initially bare ZrN(100), after adsorbing 28.6 F per nm², 0.84 nm² cell / r2SCAN+rVV10 (remark: a rebuilt layer, which a real surface needn't reach; from a provisional projection; its electronic state is in doubt; the slab may be too thin) / arithmetic mean of the F-Zr ICOHP over added F atoms bonded to 2 Zr -3.72 eV / ⟨ICOBI⟩(F–Zr), added F, CN_Zr = 2 0.41